Calculated properties

At the GFN1-xTB (tight binding) level, a two-dimensional structure of PtZrS2Se2 (remark: doubtful) shows an electron effective mass of 0.73 mₑ.